HSE06 hybrid DFT gives the H-P pair (H_{i}–P_{Si}) in 4H-silicon carbide in No. 186 (4H polytype, charge +1, spin 1/2, on the hexagonal site of Si, about C3v symmetry, nucleus: Si with 4 C at 1.87 to 1.92 Å, 3.15 Å from the atom with the most spin, mean of 6 alike) (remark: this charge is never the stable one) an atomic spin population (Voronoi partitioning) of 0.011 electrons, a spin-up minus spin-down s occupation in the atom's PAW sphere of 0.001 electrons, a p-orbital spin population in the atom's PAW sphere of 0.004 electrons and a d contribution to the site's PAW-sphere spin magnetisation of 0.001 electrons.
PBEsol on HSE06 geometries gives vanadium at an interstitial site in silicon (Si) (charge +1, spin 2, about D2d symmetry, nucleus: Si with 4 Si at 2.35 to 2.36 Å, 6.1 Å from the atom with the most spin, mean of 8 alike) (remark: the ground state is unsure; not a gapped ground state in this method) an atomic spin population (Voronoi partitioning) of 0.009 electrons.